Calculated properties

At the MACE-MPA-0 (machine-learned potential) level, orthorhombic Mo5NbTi in Fmm2 shows a K_0 of 242 GPa.
At the r2SCAN+rVV10 level, monoclinic Mo2HfSe4Te2 in Cm shows an average of the 6 shortest interatomic distances from the Hf site of 2.714 Å.
At the GFN1-xTB (tight binding) level, hexagonal Mo3TaSe8 in P-6m2 (biaxially strained by -1.6% in the (0001) plane) (remark: doubtful: it relaxed to a cell whose proportions differ from the given one's by over 8%) shows a D(E) averaged from about 0.4 eV below to about 0.4 eV above E_F of 0.344 states/eV per atom, a strain energy of 5.053 meV atom⁻¹ and a half-trace of the in-plane stress tensor (compression negative) of -2.685 GPa.
At the DFT (PBEsol) level, tetragonal Ga3Ni2Mn in P4/mmm (in the MnNi2Al3 lattice) shows a K_0 of 171 GPa.